Simulation summary

1. bare Ru(0001), MoCl5 adsorbed on a full inhibitor layer of (dimethylamino)trimethylsilane (bound by SiMe3(NMe2) → SiC5H14N* + ½ H2; 1.9 per nm²), less one molecule per cell,, 1.57 nm² cell: optB88-vdW//r2SCAN+rVV10 (remark: not checked against measurements) molecular adsorption energy (negative if bound) -5.37 eV
2. clean TiN(100) surface, MoO2Cl2 adsorbed on a full inhibitor layer of 1,3-dimethylimidazol-2-ylidene (bound by IMe → C5H7N2* + ½ H2; 3.4 per nm²), 1.78 nm² supercell: r2SCAN+rVV10 (remark: not checked against measurements; its electronic state is in doubt) molecular adsorption energy (negative if bound) -3.72 eV